First-principles data

reaction Ni(tmeda)* → Ni(CH3N(CH2)CH2CH2N(CH3)CH3)* + H* on Al-terminated Ni2Al3(10-11), tmeda: tetramethylethylenediamine
functional: r²SCAN+rVV10//rev-vdW-DF2
remark: this method puts whole depositions too far uphill
reaction energy with each species adsorbed separately: -0.30 eV

SiHCl$_{3}$* → SiHCl$_{2}$* + Cl* step on Si-terminated NbSi$_{2}$(10$\bar{1}$2) at a N(CH$_{3}$)$_{2}$ precoverage of 3.9 nm⁻², 1.53 nm² cell
functional: rev-vdW-DF2
remark: not checked against measurements; the surface itself rearranges; the layer rearranges into a higher form than its reference, and a lower one may exist
reaction energy with each species adsorbed separately: -0.25 eV